Computed values

OH-terminated α-cristobalite SiO2(101) with 4.9 single Si-OH groups per nm², band of the O-H stretch of weakly hydrogen-bonded OH bonded to Si (the higher in wavenumber of 2 such; 2 modes per cell) at the reacting site before the step O-SiMe3* + ZrCl4 → O-ZrCl3* + SiMe3Cl (earlier: SiMe3(NMe2) binds at O-H and loses NMe2 as HNMe2), cell covering 1.6 square nanometres; r²SCAN+rVV10 (remark: such values missed their lab check in r2SCAN+rVV10; rough for a hydrogen-bonded group); anharmonic wavenumber (Morse estimate) 3556 cm-1
β-phase Si3N4 (0001) surface with areal densities of 6.0 NH2/nm² and 6.0 NH/nm², band of the N-H stretch of hydrogen-bonded NH2 bonded to Si (the higher in wavenumber of 2 such; one mode per cell) at the reacting site after the step N-Hf(NH2)(NMe2)2* + NH3 → N-Hf(NH2)2(NMe2)* + HNMe2 (earlier: Hf(NMe2)4 binds at N-H and loses NMe2 as HNMe2, then NH3 replaces the grafted group's NMe2 with NH2, releasing HNMe2), cell covering 1.5 square nanometres; r²SCAN+rVV10 (remark: such values missed their lab check in r2SCAN+rVV10; the product may have lower forms; rough for a hydrogen-bonded group); anharmonic wavenumber (Morse estimate) 3386 cm-1